crystal	case	functional	remark	segregation energy at the most stable site, relative to a substitutional site in bulk NiSi (negative = favorable segregation) [eV]
Al-for-Si substitution at the (110) twin interface in MnP-type NiSi	solute concentration at the boundary of 1 atom/0.68 nm²	DFT (PBEsol)	not checked against measurements	-0.29